Simulation summary

According to DFT-PBEsol, alpha-Ta2C [P-3m1] (+2.25% shear strain between [1-100] and [0001]) (remark: doubtful: the k-mesh, or the interpolation on it, may be too coarse) has a density of states within about 0.2 eV of the Fermi energy of 0.248 states/eV per atom.
At the DFT (LDA) level, intermetallic Ti₃Co₄Cu [No. 166] shows a density of states within about 0.2 eV of the Fermi energy of 0.796 states/eV per atom.
At the DFT (r2SCAN) level, HfGeSi4N8 [Pm] shows a ⟨dNN⟩ (Hf site, 4-fold coordination) of 1.976 Å.
According to DFT (r2SCAN), LiBiO₂ (lithium bismuth oxide) [No. 194] has a ΔEf of -1.40 eV atom⁻¹.